DFT results

- Mo(110), with half a layer of O in threefold hollows (2×1), C atom (in C2H6N; bonded to 3 H and N; one of 2 alike) of reacted ZrCp(NMe2)3 (split into C9H17N2Zr (on Mo and O) and C2H6N (on Mo)), coverage 0.89 per nm²: r2SCAN ΔSCF on r2SCAN+rVV10 geometries (remark: not checked against measurements; other products may be lower) C 1s BE shift (adsorbate-free surface WF added, ref. C bonded to 3 H and N in ZrCp(NMe2)3 gas) -0.43 eV